Simulation summary

compound & system & theory & remark & result \\
\hline
SiHI2 adsorbed on Ru/Si-terminated CsCl-type RuSi(110) precovered with 5.1 I per nm² & 0.97 nm² cell & rev-vdW-DF2 & this method missed its lab check on clean surfaces & formation energy (against HI(g), SiH4(g) and H2(g)) -1.99 eV; change in adsorption energy from the clean surface (positive if weaker) 1.51 eV \\
clean AlSb(110) surface & reaction PH3(g) → PH2* + H* (dissociative adsorption; PH2 goes to the Al atom and H to the Sb atom) at two bonded surface atoms (bare Al and bare Sb), 1.61 nm² cell & r2SCAN+rVV10 & - & length of the new P-Al bond in the product 2.34 Å; length of the new H-Sb bond in the product 1.78 Å \\